At the HSE06 level, InBF₄ (Pnma, No. 62) shows a computed band gap of 5.26 eV.
At the G0W0 with spin-orbit coupling level, wolframite-type InTaO₄ shows a computed band gap of 5.70 eV.
At the r²SCAN+rVV10 level, UPdSb2 (P4/nmm) shows a computed band gap of 0.00 eV.
At the HSE06 level, keatite SiO₂ shows a computed band gap of 7.57 eV. In the lab, SiO2 (phase not stated) shows a band gap of 9.1 eV (298 K).
At the HSE06 level, K₃TeCl (Pnma, No. 62) shows a computed band gap of 2.79 eV.
According to HSE06, Li3LaAs2 (P-3m1) has a computed band gap of 0.85 eV.
According to r2SCAN, Cu₂BeSnS₄ (I4̄2m, No. 121) has a computed band gap of 0.34 eV.
At the vdW-DF-cx level, Bi₂OSe₂ (P4/nmm, No. 129) shows a computed band gap of 0.76 eV.
At the HSE06 level, Cs₂₄Cr₇O₂₅(SO₃) (P1, No. 1) shows a computed band gap of 2.47 eV.
At the HSE06 level, LiMgBN₂ (I4̄m2, No. 119) shows a computed band gap of 3.84 eV.
According to r2SCAN, LaMn₁₆Rh₁₅Si₁₆ (Cm, No. 8) has a computed band gap of 0.00 eV.
At the r2SCAN level, La₃Pd₆Ga₂ (Im3̄m, No. 229) shows a computed band gap of 0.00 eV.